Simulation summary

| Compound | System | Functional | Remark | out-of-plane lattice strain in the center of the film relative to bulk under the same in-plane strain [%] |
|---|---|---|---|---|
| short-circuited IrAl/PbZr0.5Ti0.5O3/IrAl (001) heterostructure with Ir-terminated IrAl and with PbZr0.5Ti0.5O3 in the tetragonal P4mm phase | 17 cation planes thick, ending in (Zr,Ti)O2, ordered alloy, CsCl-type IrAl strained to fit the film, abrupt single-domain model | r2SCAN+rVV10 | not checked against measurements; the electrode is strained by up to 5.7% | -0.9 |